DFT results

Within DFT-LDA, S_C in rhombohedral SnY3C (R-3m) (on 1 of 7 sublattice sites) (remark: doubtful: it includes the strain energy of another functional's geometry) is found to have an energy of substitution of -2.1 eV.
Ir_Pt in tetragonal NiPtRh2 (P4/mmm) (on 1 of 8 sublattice sites) was studied in r2SCAN meta-GGA (remark: doubtful), where its energy of substitution equals 0.2 eV.